Calculated properties

| crystal | symmetry | theory | electron effective mass [m0] |
|---|---|---|---|
| Cs4Au2BiSb | Amm2 | r2SCAN | 0.65 |
| YHgO6I | P312 | rVV10 | 0.39 |